DFT results

ZnWO4 (I41/a) by r2SCAN-L → formation enthalpy -2.0 eV per atom; vs experiment: ZnWO4 (sanmartinite, P2/c): formation enthalpy -2.129 eV/atom (298 K)
SnZr2Se3S3 (P1) by rVV10 → formation enthalpy -1.1 eV per atom
BaNbNiAs2 (I-4m2) by DFT-PBEsol → formation enthalpy -0.7 eV per atom
ecandrewsite (ZnTiO3) by DFT-r2SCAN → formation enthalpy -2.7 eV per atom; vs experiment: formation enthalpy -2.681 eV/atom (298 K)
TaWRu4 (Cmmm) by DFT-r2SCAN → formation enthalpy 0.1 eV per atom
Zn4SSeTe2 (P-42m) by PBEsol+D3 → formation enthalpy -0.4 eV per atom
TaW (Pmm2) by DFT-r2SCAN → formation enthalpy 0.1 eV per atom
ScRhZn4 (F-43m) by AM05 → formation enthalpy -0.5 eV per atom
TaNbMoRh (F-43m) by DFT-HSE06 (remark: doubtful: it includes the strain energy of another functional's geometry) → formation enthalpy -0.3 eV per atom
In3Al3PAs5 (P3m1) by MACE-MPA-0 (machine-learned potential) → formation enthalpy -0.3 eV per atom
Y2Pt3PdGa2 (P3m1) by TM (remark: doubtful: it includes the strain energy of another functional's geometry) → formation enthalpy -1.0 eV per atom
SrNb2O6 (P-31m) by DFT-r2SCAN → formation enthalpy -3.2 eV per atom